Computed values

Task: estimate the r2SCAN+rVV10 result for SiBC:H glass (25 at.% Si, 58 at.% B, 8 at.% C and 9 at.% H, density 1.872 g/cm³) (remark: a learned potential made the glass).
Answer: pressure -4.3 GPa

Q: What does r2SCAN+rVV10 give for SiN0.37 glass (density 2.443 g/cm³) (remark: a learned potential made the glass)?
A: The pressure is -1.8 GPa.

Task: estimate the r2SCAN+rVV10 result for SiBN:H glass (15 at.% Si, 17 at.% B, 38 at.% N and 30 at.% H, density 2.367 g/cm³) (remark: a learned potential made the glass).
Answer: pressure 4.9 GPa

Task: estimate the r2SCAN+rVV10 result for amorphous C86Si14 at 2.737 g/cm³ (remark: a learned potential made the glass).
Answer: pressure 7.3 GPa

Task: estimate the r2SCAN+rVV10 result for SiN0.852 glass (density 2.782 g/cm³) (remark: a learned potential made the glass).
Answer: pressure -2.9 GPa

Q: What does r2SCAN+rVV10 give for amorphous N43Si31H26 at 2.112 g/cm³ (remark: a learned potential made the glass)?
A: The pressure is -1.3 GPa.

Q: What does r2SCAN+rVV10 give for amorphous Si62N38 at 2.305 g/cm³ (remark: a learned potential made the glass)?
A: The pressure is -5.0 GPa.

Q: What does r2SCAN+rVV10 give for SiCO glass (atomic ratio Si:C:O = 64:26:10, density 2.358 g/cm³) (remark: a learned potential made the glass)?
A: The pressure is -5.4 GPa.

Task: estimate the r2SCAN+rVV10 result for BCN:H glass (49 at.% B, 24 at.% C, 10 at.% N and 17 at.% H, density 2.634 g/cm³) (remark: a learned potential made the glass; the glass is under strong stress).
Answer: pressure 18.4 GPa

Q: What does r2SCAN+rVV10 give for SiC:H glass (32 at.% Si, 63 at.% C and 5 at.% H, density 2.841 g/cm³) (remark: a learned potential made the glass)?
A: The pressure is 0.8 GPa.

Q: What does r2SCAN+rVV10 give for SiN0.25 glass (density 2.373 g/cm³) (remark: a learned potential made the glass)?
A: The pressure is -2.2 GPa.

Q: What does r2SCAN+rVV10 give for SiC2.13N1.217 glass (density 2.348 g/cm³) (remark: a learned potential made the glass; the alloy has partly unmixed)?
A: The pressure is -4.3 GPa.

Task: estimate the r2SCAN+rVV10 result for amorphous C61H39 at 1.629 g/cm³ (remark: a learned potential made the glass).
Answer: pressure 2.6 GPa

Task: estimate the r2SCAN+rVV10 result for amorphous C84H11Si5 at 2.723 g/cm³ (remark: a learned potential made the glass).
Answer: pressure 6.9 GPa

Task: estimate the r2SCAN+rVV10 result for amorphous C63Si16H14N7 at 2.438 g/cm³ (remark: a learned potential made the glass).
Answer: pressure 3.0 GPa

Q: What does r2SCAN+rVV10 give for BN:H glass (57 at.% B, 31 at.% N and 12 at.% H, density 2.640 g/cm³) (remark: a learned potential made the glass)?
A: The pressure is 4.3 GPa.